DFT results

compound & space group & case & method & remark & result \\
\hline
In$_2$S$_2$Te & I4$_1$md & Br-on-S substitution, 1 in 12 & r2SCAN & - & mean distance from the doped site to its 3 nearest neighbours 2.998 Å; change in volume per atom 1.336 % \\
4H(a)-TaSe$_2$ & - & C-on-Se substitution (site 1 of 4), 1 in 32 & r²SCAN+D3(BJ) & - & mean distance from the doped site to its 3 nearest neighbours 2.077 Å \\
rhombohedral graphite (C) & R-3m & substitutional Li dopant, 1 in 64 & r²SCAN+rVV10 & doubtful: the cell's symmetry or starting geometry may have kept it from a lower structure & mean distance from the doped site to its 3 nearest neighbours 2.064 Å \\
SnGe$_4$S$_2$Te$_3$ & Cm & Se-on-S substitution (3-fold site), 1 in 6 & HSE06 & - & mean distance from the doped site to its 3 nearest neighbours 2.634 Å \\
MnTeMoO$_6$ & - & Cl-on-O substitution (3-fold site) in a sheet, 1 in 24 & PBEsol & not the ground state; doubtful: the cells may differ in a second way, such as a distortion that only some of them made, so their differences needn't come from the stated change & mean distance from the doped site to its 3 nearest neighbours 2.475 Å \\
Tl2Hg3Se4 & C2/c & Mg substituting for Tl, 1 in 8 & r2SCAN & - & mean distance from the doped site to its 3 nearest neighbours 2.602 Å; change in volume per atom 0.788 % \\
In$_7$Te$_{10}$ (indium telluride) & R32 & Ti-on-Te substitution (site 5 of 5), 1 in 20 & r2SCAN & doubtful: a label or description may not fit the structure that was computed & mean distance from the doped site to its 3 nearest neighbours 2.870 Å \\